Simulation summary

trigonal GaAl₂As₃ in P3m1, trigonal, temperature: 300; Boltzmann equation in r2SCAN; directionally averaged lattice contribution to the thermal conductivity at 300 K (DFT, r2SCAN): 46.2 W/m-K; r2SCAN BTE phonon thermal conductivity κph in the direction of poorest heat conduction at 300 K: 37.17 W/m-K; κL anisotropy (max/min) at 300 K from the r²SCAN phonon BTE: 1.36; ⟨Γ/ω⟩ (phonon BTE, r2SCAN, 300 K): 0.31 %; fractional contribution of intermode tunnelling to κph at T = 300 K from the phonon Boltzmann equation in r2SCAN: 0.30 %